First-principles data

Formula & Space group & System & Functional & E$_{vac}$ − E$_{F}$ [eV] & experiment \\
\hline
SrYPd4In2 & P-6m2 & (10-11) surface, ending in Sr over Pd & DFT (r2SCAN) & 2.80 & - \\
SmCuSn & P6$_{3}$mc, no. 186 & (10$\bar{1}$0)-oriented surface, top layer a half-occupied layer of Sm, then CuSn & DFT (r2SCAN) & 2.26 & - \\
SrMnNiP$_{2}$ & I$\bar{4}$m2, no. 119 & (103)-oriented surface, top layer Ni, then P & DFT (r2SCAN) & 3.87 & - \\
NdRuAsO & P4/nmm, no. 129 & (001)-oriented surface, top layer Nd, then 2 O & DFT (r2SCAN) & 3.56 & - \\
Zr$_{5}$Sb$_{3}$ & Pnma, no. 62 & (100)-oriented surface, top layer 2 Sb, then Zr & DFT (r2SCAN) & 3.85 & - \\
Mg$_{2}$MnRh$_{5}$B$_{2}$ & P4/mbm, no. 127 & (001)-oriented surface, top layer 5 Rh, then Mg$_{2}$MnB$_{2}$ & DFT (r2SCAN) & 4.18 & - \\
TiTe$_{5}$ & Cmcm, no. 63 & (010)-oriented surface, top layer 2 Te, then Te & r2SCAN+rVV10 & 4.52 & - \\
NbPt2Zn & P4/mmm & (001) surface, ending in half a plane of Zn over Pt & DFT (r2SCAN) & 4.29 & - \\
V$_{4}$GaAlN$_{2}$ & P$\bar{6}$m2, no. 187 & (0001)-oriented surface, top layer a half-occupied layer of Ga, then V & DFT (r2SCAN) & 4.73 & - \\
laitakarite (Bi$_{4}$Se$_{2}$S) & - & (0001)-oriented surface, top layer Bi, then Bi & r2SCAN+rVV10 & 4.36 & - \\
Fe$_{2}$CoGe & F$\bar{4}$3m, no. 216 & (100)-oriented surface, top layer a half-occupied layer of FeGe, then FeCo & DFT (r2SCAN) & 4.30 & - \\
Ti$_{3}$CuO & Cmcm, no. 63 & (001)-oriented surface, top layer TiCu, then Ti & DFT (r2SCAN) & 4.01 & - \\
HfAu$_{3}$ & Pmmn, no. 59 & (001)-oriented surface, top layer 2 Au, then HfAu & DFT (r2SCAN) & 4.61 & - \\
ZnVSF5 & P-1 & (100) surface, ending in half a plane of F over F and F & DFT (r2SCAN) & 6.57 & - \\
CoRhAs & Pnma, no. 62 & (001)-oriented surface, top layer Rh, then As & DFT (r2SCAN) & 4.53 & - \\
Y8Si11 & Imm2 & (011) surface, ending in YSi over Si & DFT (r2SCAN) & 3.36 & - \\
C40 molybdenum disilicide & - & (10$\bar{1}$1)-oriented surface, top layer 2 Si, then Si & DFT (r2SCAN) & 4.97 & MoSi2 (I4/mmm): work function = 4.5 eV \\
Cu$_{2}$CdGeTeSe$_{3}$ & Cm, no. 8 & (20$\bar{1}$)-oriented surface, top layer Ge, then CdSe$_{2}$ & r2SCAN+rVV10 & 5.15 & - \\
Au$_{2}$Be & I4/mmm, no. 139 & (103)-oriented surface, top layer Au, then Be & DFT (r2SCAN) & 5.15 & - \\
Ag$_{2}$CdGeO$_{4}$ & I$\bar{4}$, no. 82 & (301)-oriented surface, top layer O, then a half-occupied layer of O and Ag & DFT (r2SCAN) & 6.23 & - \\
Ti$_{2}$CrPt & P4/mmm, no. 123 & (100)-oriented surface, top layer 2 Ti, then CrPt & DFT (r2SCAN) & 3.70 & - \\
YIrIn$_{5}$ & P4/mmm, no. 123 & (112)-oriented surface, top layer 2 In, then YIrIn & DFT (r2SCAN) & 4.22 & - \\
ScAg$_{2}$ & I4/mmm, no. 139 & (110)-oriented surface, top layer ScAg$_{2}$, then ScAg$_{2}$ & DFT (r2SCAN) & 4.09 & - \\
CaCu$_{4}$In & F$\bar{4}$3m, no. 216 & (100)-oriented surface, top layer 2 Cu, then In & DFT (r2SCAN) & 4.21 & - \\